* pilsenite (Bi4Te3), under biaxial strain of -3% in the (0001) plane: DFT-PBE strain normal to the (0001) plane 4.037 %